{"formula": "Na3Ag2F5", "sg": "R-3m, #166", "xc": "PBEsol", "ΔHf [eV/atom]": -1.97}
{"formula": "LuTaN2F2", "sg": "P-4m2, #115", "xc": "PBE", "ΔHf [eV/atom]": -2.28}